{"compound": "Zr2SiGe", "space_group": "P21/m", "system": "Nb substituting for Zr (next to 3 Ge and 4 Si), 12.5% Nb", "method": "PBE", "electronic DOS in a window of about ±0.4 eV centered on the Fermi energy [states/eV per atom]": 0.354}
{"compound": "LaIrSi3", "space_group": "I4mm", "system": "Ba substituting for La, 1 in 5", "method": "r²SCAN", "electronic DOS in a window of about ±0.4 eV centered on the Fermi energy [states/eV per atom]": 0.289}
{"compound": "cubic Laves phase CaAl2", "system": "lead atom occupying an aluminum lattice site, 1 out of 32", "method": "PBEsol", "electronic DOS in a window of about ±0.4 eV centered on the Fermi energy [states/eV per atom]": 0.487}
{"compound": "TaWS4", "space_group": "#164", "system": "niobium atom occupying a tantalum lattice site, 1 out of 6", "method": "r2SCAN+rVV10", "remark": "doubtful", "electronic DOS in a window of about ±0.4 eV centered on the Fermi energy [states/eV per atom]": 0.313}
{"compound": "In2GaTe2Se", "space_group": "#156", "system": "lead atom occupying an indium lattice site (next to 6 Te), doped with 12.5% lead", "method": "revTPSS", "electronic DOS in a window of about ±0.4 eV centered on the Fermi energy [states/eV per atom]": 0.390}
{"compound": "L12 Pt3Fe", "space_group": "Pm-3m", "system": "Ru substituting for Fe, 12.5% Ru", "method": "PBEsol", "remark": "not the ground state; doubtful", "electronic DOS in a window of about ±0.4 eV centered on the Fermi energy [states/eV per atom]": 1.050, "spin polarisation near the Fermi level [%]": -29.54, "M_tot per cell [Bohr magnetons]": 28.57, "largest local magnetic moment (spin contribution) [Bohr magnetons]": 3.342}
{"compound": "TaWAl10", "space_group": "#149", "system": "neutral aluminum monovacancy (site 1 of 5), 36-atom supercell", "method": "PBE", "remark": "doubtful", "electronic DOS in a window of about ±0.4 eV centered on the Fermi energy [states/eV per atom]": 0.401}
{"compound": "WCrB8", "space_group": "#12", "system": "carbon atom occupying a boron lattice site (site 2 of 4), doped with 4.17% carbon", "method": "r²SCAN", "electronic DOS in a window of about ±0.4 eV centered on the Fermi energy [states/eV per atom]": 0.126}
{"compound": "CuSe2", "space_group": "Pa-3", "system": "neutral Se vacancy, 24-atom cell", "method": "rVV10", "electronic DOS in a window of about ±0.4 eV centered on the Fermi energy [states/eV per atom]": 0.569}
{"compound": "Au3Mg2Zn", "space_group": "#164", "method": "PBE", "electronic DOS in a window of about ±0.4 eV centered on the Fermi energy [states/eV per atom]": 0.259}
{"compound": "NiAs-type NiBi", "space_group": "P63/mmc", "system": "(11-20) surface, 10.3 Å film", "method": "PBEsol", "electronic DOS in a window of about ±0.4 eV centered on the Fermi energy [states/eV per atom]": 0.635}
{"compound": "WGe2SiO8", "space_group": "Cmm2", "method": "r²SCAN", "electronic DOS in a window of about ±0.4 eV centered on the Fermi energy [states/eV per atom]": 0.209}